1. 4H-SiC in P63mc, Re on Si's site, 4H polytype, charge 0, spin 1/2, on the hexagonal site of Si, about Cs symmetry, nucleus: C with 3 Si at 1.86 to 1.87 Å and 1 Re at 2.01 Å, 2.01 Å from the atom with the most spin: r²SCAN on HSE06 geometries (remark: a mean over unlike nuclei or directions) atomic spin population (Voronoi partitioning) 0.036 electrons
2. beta-trisilicon tetranitride, B–Si defect pair (B_Si–Si_N), N site with Si coordination number 3 and average bond distance 1.74 Å, supercell moment 1 μB for charge -1, 0 μB for charge -2, metastable atomic arrangement for charge -1: DD-r²SCAN (remark: one charge is never the lowest (negative U); the same atoms are lower as another defect; such barriers missed their lab check, and real ones can be far lower) classical electron capture barrier at charge -1 from the configuration coordinate diagram 1.19 eV, non-radiative electron-capture barrier by Marcus theory, starting from charge state -1 0.82 eV